Computed values

MgPtGa4 (Cmcm) was studied in r2SCAN, where its wavelength of the reflectance dip equals 660 nm and its R at the reflectance dip equals 66 %.
Within r²SCAN+rVV10, SrAg2MgCl6 (R3) is found to have a m_e* (DOS) of 0.39 m₀, a N_c at 300 K of 6.2e+18 cm^-3, an energy separation between the two lowest conduction bands of 2.27 eV, an effective mass (holes) of 3.0 m₀, a DOS effective mass m*_DOS (holes) of 11 m₀ and a 300 K effective density of valence-band states N_V of 9.4e+20 cm^-3.
Sc2NiAs2 (P63/mmc) was studied in r2SCAN, where its average interband dielectric loss factor ε″ over the 800–2500 nm band equals 22.
Within r2SCAN, YPdP (P63/mmc) is found to have a B_0 of 123 GPa.
Within r2SCAN, Co3Ni4Pt4 (Immm) is found to have a free-carrier plasma frequency of 5.46 eV, a Fermi velocity v_F (rms) of 3.94 ×10⁵ m/s, a ρλ of 8.99 ×10⁻¹⁶ Ω m², an ω_p,min of 4.71 eV, an ω_p,max of 6.66 eV and a resistivity–mean free path product along the best axis of 5.58 ×10⁻¹⁶ Ω m².
Within r²SCAN+rVV10, Sb-121 Mossbauer data on Ca6RhSb2 (P-62m) is found to have an isomeric shift of Sb referred to InSb of 1.45 mm/s, a signed quadrupole coupling constant (QCC) of Sb of 0.68 mm/s, an antimony electric field gradient (V_zz) of -1.54 ×10²¹ V/m² and a η of the EFG at Sb of 0.00.
Within r2SCAN, Ta4Nb3Au (Pmmm) is found to have a Ta 5d partial density of states at the Fermi level per eV per Ta atom of 0.79, a Nb 4d partial density of states at the Fermi level per eV per Nb atom of 0.81 and an Au 5d partial density of states at the Fermi level per eV per Au atom of 0.20.
Within HSE06, Ag2CdSnS4 (Pc) is found to have a calculated direct band gap of 1.58 eV, a calculated E_gap with SO coupling of 1.57 eV and a calculated lowest direct bandgap including spin-orbit interaction of 1.57 eV.
Ti4C3O (R-3m) was studied in r2SCAN, where its B_0 equals 242 GPa.
Within r2SCAN, BaAc2PtO5 (P4/mbm) is found to have a mean atomic volume of 16.9 Å³ per atom.
CoRh4CuGa2 (P4/mmm) was studied in r2SCAN, where its N(E_F) equals 0.46 per eV per atom.
Within r²SCAN+rVV10, MnAl2Te4 (I-4) is found to have a manganese electric field gradient (V_zz) of 0.73 ×10²¹ V/m², a η of the EFG at Mn of 0.01, a Mn NQCC (absolute value) of 5.86 MHz, a highest-frequency Mn NQR line of 1.76 MHz, a tellurium electric field gradient (V_zz) of -24.1 ×10²¹ V/m² and a η of the EFG at Te of 0.68.
TaNbO4 (P2/c) was studied in r2SCAN, where its Ta 5d partial density of states at the Fermi level per eV per Ta atom equals 0.079, its Nb 4d partial density of states at the Fermi level per eV per Nb atom equals 0.54 and its O 2p partial density of states at the Fermi level per eV per O atom equals 0.022.
Within r2SCAN, Co3GaGe2 (P6/mmm) is found to have a number of electrons in occupied 4s states per Ge atom of 1.4, an occupied Ge 4s band centre relative to E_F of -9.34 eV, a number of electrons in occupied 4p states per Ge atom of 2.8 and an occupied Ge 4p band centre relative to E_F of -4.25 eV.
Y4IrCl5 (C2/m) was studied in HSE06, where its calculated energy gap equals 0.00 eV.
Na4Dy3ErSe8 (R-3m) was studied in r²SCAN+rVV10, where its electron effective mass in the ab plane equals 0.47 m₀ and its m_e*[001] equals 0.69 m₀.
Within r2SCAN, WFeP8 (P-31c) is found to have a real part of the dielectric function at 633 nm of 18 and an ε″(633 nm) of 15.
La2IrPt3Ga4 (P-4m2) was studied in r2SCAN, where its number of electrons in occupied 5d states per La atom equals 2.0, its occupied La 5d band centre relative to E_F equals -2.87 eV, its number of electrons in occupied 4f states per La atom equals 0.2, its occupied La 4f band centre relative to E_F equals -2.04 eV, its number of electrons in occupied 5d states per Ir atom equals 8.0 and its occupied Ir 5d band centre relative to E_F equals -2.70 eV.
Sr2Sn2Bi (P4/mbm) was studied in r²SCAN+rVV10, where its Sr 4d partial density of states at the Fermi level per eV per Sr atom equals 0.19, its Sn 5s partial density of states at the Fermi level per eV per Sn atom equals 0.022, its Sn 5p partial density of states at the Fermi level per eV per Sn atom equals 0.30, its Bi 6s partial density of states at the Fermi level per eV per Bi atom equals 0.043 and its Bi 6p partial density of states at the Fermi level per eV per Bi atom equals 0.20.
Within r²SCAN+U, Li4MnCr3(PO4)4 (Pm) is found to have a formation energy from the elements of -2.44 eV atom⁻¹.
Ni2Zn (C2/m) was studied in r2SCAN (remark: metallic, and in good metals electrons carry most of the heat), where its B/G equals 2.46, its longitudinal sound velocity equals 5.60 km s⁻¹, its transverse acoustic velocity equals 2.88 km s⁻¹, its mean sound velocity v_m equals 3.22 km s⁻¹, its Debye temperature θ_D equals 429 K and its amorphous limit of the lattice thermal conductivity equals 1.3 W/(m·K).
cubic perovskite NdAlO3 was studied in r2SCAN, where its m_e* (DOS) equals 0.66 m₀, its N_c at 300 K equals 1.4e+19 cm^-3, its energy separation between the two lowest conduction bands equals 0.00 eV, its effective mass (holes) equals 1.5 m₀, its DOS effective mass m*_DOS (holes) equals 3.0 m₀ and its 300 K effective density of valence-band states N_V equals 1.3e+20 cm^-3.
HoPaSi2O8 (I-4m2) was studied in HSE06 (remark: 4f levels left out), where its calculated direct band gap equals 4.92 eV, its calculated E_gap with SO coupling equals 4.62 eV and its calculated lowest direct bandgap including spin-orbit interaction equals 4.62 eV.
Sc3Ni8Sb (R3m) was studied in r2SCAN, where its ρλ figure of merit along the worst transport axis equals 23.3 ×10⁻¹⁶ Ω m².